Computed values

We ran r2SCAN meta-GGA on an a-SiO$_{2}$/largely crystalline HfO$_{2}$ stack with a dipole layer of 75% Dy/25% Ta oxide (remark: a learned potential made the glass) and found that its Vth change is -0.302 V, its thickness increment Δt is 2.724 Å and its energy per cation with respect to the bulk crystalline oxide is -0.086 eV.
When amorphous SiO2/largely crystalline HfO2 with an oxide layer of 50% Ag and 50% Ba is calculated with r2SCAN meta-GGA (remark: a learned potential made the glass), the Vth change is -1.157 V, the thickness increment Δt is 2.486 Å and the energy per cation with respect to the bulk crystalline oxide is -0.775 eV.
When an a-SiO$_{2}$/largely crystalline HfO$_{2}$ stack with a dipole layer of 50% Pr/50% Zr oxide is calculated with r2SCAN meta-GGA (remark: a learned potential made the glass), the Vth change is -0.477 V, the thickness increment Δt is 2.727 Å and the energy per cation with respect to the bulk crystalline oxide is -0.121 eV.
When an a-SiO$_{2}$/largely crystalline HfO$_{2}$ stack with a dipole layer of 75% Ga/25% Ba oxide is calculated with r2SCAN meta-GGA (remark: a learned potential made the glass), the Vth change is -0.390 V, the thickness increment Δt is 2.320 Å and the energy per cation with respect to the bulk crystalline oxide is -0.302 eV.
We ran r2SCAN meta-GGA on an a-SiO$_{2}$/largely crystalline HfO$_{2}$ stack with a dipole layer of 50% Rb/50% Ta oxide (remark: a learned potential made the glass) and found that its Vth change is -1.180 V, its thickness increment Δt is 3.109 Å and its energy per cation with respect to the bulk crystalline oxide is -1.193 eV.
We ran r2SCAN meta-GGA on amorphous SiO2/largely crystalline HfO2 with an oxide layer of 75% In and 25% Sr (remark: a learned potential made the glass) and found that its Vth change is -0.549 V, its thickness increment Δt is 2.404 Å and its energy per cation with respect to the bulk crystalline oxide is -0.026 eV.
We ran r2SCAN meta-GGA on an a-SiO$_{2}$/largely crystalline HfO$_{2}$ stack with a dipole layer of 75% Ra/25% Y oxide (remark: a learned potential made the glass) and found that its Vth change is -0.952 V, its thickness increment Δt is 3.462 Å and its energy per cation with respect to the bulk crystalline oxide is -0.994 eV.
When an a-SiO$_{2}$/largely crystalline HfO$_{2}$ stack with a dipole layer of 50% Sm/50% Ti oxide is calculated with r2SCAN meta-GGA (remark: a learned potential made the glass), the Vth change is -0.202 V, the thickness increment Δt is 2.616 Å and the energy per cation with respect to the bulk crystalline oxide is -0.127 eV.
We ran r2SCAN meta-GGA on amorphous SiO2/largely crystalline HfO2 with an oxide layer of 75% V and 25% Ti (remark: a learned potential made the glass) and found that its Vth change is -0.222 V, its thickness increment Δt is 3.410 Å and its energy per cation with respect to the bulk crystalline oxide is -0.128 eV.
When an a-SiO$_{2}$/largely crystalline HfO$_{2}$ stack with a dipole layer of 75% Dy/25% La oxide is calculated with r2SCAN meta-GGA (remark: a learned potential made the glass), the Vth change is -0.403 V, the thickness increment Δt is 2.624 Å and the energy per cation with respect to the bulk crystalline oxide is -0.207 eV.
We ran r2SCAN meta-GGA on amorphous SiO2/largely crystalline HfO2 with an oxide layer of 75% Nb and 25% Lu (remark: a learned potential made the glass) and found that its Vth change is -0.070 V, its thickness increment Δt is 3.181 Å and its energy per cation with respect to the bulk crystalline oxide is 0.034 eV.
We ran r2SCAN meta-GGA on an a-SiO$_{2}$/largely crystalline HfO$_{2}$ stack with a dipole layer of 50% La/50% Zr oxide (remark: a learned potential made the glass) and found that its Vth change is -0.437 V, its thickness increment Δt is 2.801 Å and its energy per cation with respect to the bulk crystalline oxide is -0.089 eV.
When an a-SiO$_{2}$/largely crystalline HfO$_{2}$ stack with a dipole layer of 50% B/50% Ra oxide is calculated with r2SCAN meta-GGA (remark: a learned potential made the glass), the Vth change is -0.933 V, the thickness increment Δt is 2.910 Å and the energy per cation with respect to the bulk crystalline oxide is -1.029 eV.
When SiO$_{2}$(amorphous)/HfO$_{2}$(largely crystalline) with a layer of TlO_x containing 3.6×10¹⁴ cations/cm² is calculated with r2SCAN meta-GGA (remark: a learned potential made the glass; this method failed its lab check), the Vth change is -0.675 V, the thickness increment Δt is 1.381 Å and the energy per cation with respect to the bulk crystalline oxide is -0.894 eV.
When an a-SiO$_{2}$/largely crystalline HfO$_{2}$ stack with a dipole layer of 75% Dy/25% Y oxide is calculated with r2SCAN meta-GGA (remark: a learned potential made the glass), the Vth change is -0.321 V, the thickness increment Δt is 2.531 Å and the energy per cation with respect to the bulk crystalline oxide is -0.044 eV.
We ran r2SCAN meta-GGA on the amorphous-SiO$_{2}$/mostly crystalline HfO$_{2}$ interface with an oxide layer of W and Zr in a 50:50 ratio at a dose of 10.9×10¹⁴ cations per cm² (remark: a learned potential made the glass; this method failed its lab check) and found that its Vth change is -0.160 V, its thickness increment Δt is 5.216 Å and its energy per cation with respect to the bulk crystalline oxide is 0.309 eV.